DFT results

formula	system	functional	remark	q for all EF within the Si band gap [e]
substitutional S on the Si site with added H near the SiO2/Si(001) interface	depth in Si = 4.0 Å, relative to interface 1	r²SCAN	one site in one model; shallow levels aren't counted	1